{"compound": "Y2Sc3AlIn2N8", "space_group": "Pmm2", "method": "r²SCANh", "remark": "doubtful: it includes the strain energy of another functional's geometry", "energy of mixing from Y2Sc3In3N8 and Y2Sc3Al3N8 in the Pmm2 structure [meV/atom]": 5.837}